Ga$_{2}$TeSe$_{4}$ (space group I4/m) / r2SCAN+rVV10 / electric field gradient V$_{zz}$ at Ga: -1.99 ×10²¹ V/m² / gallium electric field gradient (EFG) asymmetry parameter: 0.00 / absolute value of eQV_zz/h at the gallium nucleus: 8.22 MHz / highest nuclear quadrupole resonance frequency of gallium: 4.11 MHz / electric field gradient V$_{zz}$ at Te: -127 ×10²¹ V/m² / tellurium electric field gradient (EFG) asymmetry parameter: 0.00
Cs$_{3}$Na$_{2}$I$_{3}$Cl$_{2}$ (space group I4/mmm) / r2SCAN+rVV10 / electric field gradient V$_{zz}$ at Na: 0.71 ×10²¹ V/m² / sodium electric field gradient (EFG) asymmetry parameter: 0.00 / absolute value of eQV_zz/h at the sodium nucleus: 1.77 MHz / highest nuclear quadrupole resonance frequency of sodium: 0.887 MHz / electric field gradient V$_{zz}$ at Cl: -0.69 ×10²¹ V/m² / chlorine electric field gradient (EFG) asymmetry parameter: 0.00
Sr-Au-Al compound SrAu$_{2}$Al (space group Pnma) / r2SCAN / electric field gradient V$_{zz}$ at Sr: -3.04 ×10²¹ V/m² / strontium electric field gradient (EFG) asymmetry parameter: 0.62 / absolute value of eQV_zz/h at the strontium nucleus: 22.4 MHz / highest nuclear quadrupole resonance frequency of strontium: 3.61 MHz / electric field gradient V$_{zz}$ at Al: 2.07 ×10²¹ V/m² / aluminum electric field gradient (EFG) asymmetry parameter: 0.04
C$_{26}$H$_{18}$Br$_{4}$CuN$_{4}$O$_{2}$ (space group P$\bar{1}$) / r2SCAN+rVV10 / electric field gradient V$_{zz}$ at Cu: 3.09 ×10²¹ V/m² / copper electric field gradient (EFG) asymmetry parameter: 0.48 / absolute value of eQV_zz/h at the copper nucleus: 16.5 MHz / highest nuclear quadrupole resonance frequency of copper: 8.54 MHz / electric field gradient V$_{zz}$ at O: 14.4 ×10²¹ V/m² / oxygen electric field gradient (EFG) asymmetry parameter: 0.33
potassium cadmium hafnium sulfide (K$_{2}$CdHfS$_{4}$) (space group P2/m) / r2SCAN / electric field gradient V$_{zz}$ at Cd: 9.25 ×10²¹ V/m² / cadmium electric field gradient (EFG) asymmetry parameter: 0.02 / electric field gradient V$_{zz}$ at Hf: -9.55 ×10²¹ V/m² / hafnium electric field gradient (EFG) asymmetry parameter: 0.54 / absolute value of eQV_zz/h at the hafnium nucleus: 778 MHz / highest nuclear quadrupole resonance frequency of hafnium: 162 MHz
rubidium strontium protactinium sulfide (Rb$_{2}$SrPaS$_{4}$) (space group P2/m) / r2SCAN+rVV10 / electric field gradient V$_{zz}$ at Sr: 4.10 ×10²¹ V/m² / strontium electric field gradient (EFG) asymmetry parameter: 0.46 / absolute value of eQV_zz/h at the strontium nucleus: 30.2 MHz / highest nuclear quadrupole resonance frequency of strontium: 4.95 MHz
Ba-Zn-Ga-Al compound Ba$_{2}$Zn$_{4}$GaAl$_{3}$ (space group P$\bar{4}$m2) / r2SCAN / electric field gradient V$_{zz}$ at Ba: 3.22 ×10²¹ V/m² / barium electric field gradient (EFG) asymmetry parameter: 0.32 / absolute value of eQV_zz/h at the barium nucleus: 18.4 MHz / highest nuclear quadrupole resonance frequency of barium: 9.34 MHz / electric field gradient V$_{zz}$ at Ga: -4.41 ×10²¹ V/m² / gallium electric field gradient (EFG) asymmetry parameter: 0.00
GaPTeSe3 (space group P1) / r2SCAN+rVV10 / electric field gradient V$_{zz}$ at Ga: 2.63 ×10²¹ V/m² / gallium electric field gradient (EFG) asymmetry parameter: 0.49 / absolute value of eQV_zz/h at the gallium nucleus: 10.9 MHz / highest nuclear quadrupole resonance frequency of gallium: 5.65 MHz / electric field gradient V$_{zz}$ at P: -1.45 ×10²¹ V/m² / phosphorus electric field gradient (EFG) asymmetry parameter: 0.35
sodium lithium ytterbium fluoride (NaLiYb$_{2}$F$_{8}$) (space group Cmcm) / r2SCAN / electric field gradient V$_{zz}$ at Na: 0.72 ×10²¹ V/m² / sodium electric field gradient (EFG) asymmetry parameter: 0.91 / absolute value of eQV_zz/h at the sodium nucleus: 1.81 MHz / highest nuclear quadrupole resonance frequency of sodium: 1.02 MHz / electric field gradient V$_{zz}$ at Li: -0.21 ×10²¹ V/m² / lithium electric field gradient (EFG) asymmetry parameter: 0.28
Hf$_{4}$AlC$_{2}$Bi (space group P$\bar{6}$m2) / r2SCAN / electric field gradient V$_{zz}$ at Al: -5.47 ×10²¹ V/m² / aluminum electric field gradient (EFG) asymmetry parameter: 0.00 / absolute value of eQV_zz/h at the aluminum nucleus: 19.4 MHz / highest nuclear quadrupole resonance frequency of aluminum: 5.82 MHz / electric field gradient V$_{zz}$ at C: 0.19 ×10²¹ V/m² / carbon electric field gradient (EFG) asymmetry parameter: 0.00
C$_{8}$H$_{5}$Cl$_{2}$NO$_{2}$S$_{4}$ (space group P$\bar{1}$) / r2SCAN+rVV10 / electric field gradient V$_{zz}$ at N: -13.2 ×10²¹ V/m² / nitrogen electric field gradient (EFG) asymmetry parameter: 0.09 / absolute value of eQV_zz/h at the nitrogen nucleus: 6.54 MHz / highest nuclear quadrupole resonance frequency of nitrogen: 5.04 MHz
silver bismuth zinc oxide (AgBiZnO$_{4}$) (space group Imma) / r2SCAN / electric field gradient V$_{zz}$ at Zn: 6.85 ×10²¹ V/m² / zinc electric field gradient (EFG) asymmetry parameter: 0.37 / absolute value of eQV_zz/h at the zinc nucleus: 20.2 MHz / highest nuclear quadrupole resonance frequency of zinc: 5.90 MHz
magnesium iron chloride (MgFe$_{2}$Cl$_{8}$) (space group C2/m) / r2SCAN+U+rVV10 / electric field gradient V$_{zz}$ at Mg: 0.43 ×10²¹ V/m² / magnesium electric field gradient (EFG) asymmetry parameter: 0.63 / absolute value of eQV_zz/h at the magnesium nucleus: 2.05 MHz / highest nuclear quadrupole resonance frequency of magnesium: 0.576 MHz / electric field gradient V$_{zz}$ at Fe: -5.01 ×10²¹ V/m² / iron electric field gradient (EFG) asymmetry parameter: 0.69
rhombohedral iron(III) fluoride / r2SCAN+U / electric field gradient V$_{zz}$ at Fe: -0.31 ×10²¹ V/m² / iron electric field gradient (EFG) asymmetry parameter: 0.00 / electric field gradient V$_{zz}$ at F: 11.6 ×10²¹ V/m² / fluorine electric field gradient (EFG) asymmetry parameter: 0.16
CaAu6Zn (space group P4/mmm) / r2SCAN / electric field gradient V$_{zz}$ at Ca: 2.93 ×10²¹ V/m² / calcium electric field gradient (EFG) asymmetry parameter: 0.00 / absolute value of eQV_zz/h at the calcium nucleus: 2.89 MHz / highest nuclear quadrupole resonance frequency of calcium: 0.619 MHz / electric field gradient V$_{zz}$ at Zn: -3.73 ×10²¹ V/m² / zinc electric field gradient (EFG) asymmetry parameter: 0.00
Ra3CoTa2O9 (space group P-3m1) / r2SCAN+U / electric field gradient V$_{zz}$ at Co: 9.29 ×10²¹ V/m² / cobalt electric field gradient (EFG) asymmetry parameter: 0.00 / absolute value of eQV_zz/h at the cobalt nucleus: 94.3 MHz / highest nuclear quadrupole resonance frequency of cobalt: 20.2 MHz / electric field gradient V$_{zz}$ at Ta: 2.92 ×10²¹ V/m² / tantalum electric field gradient (EFG) asymmetry parameter: 0.01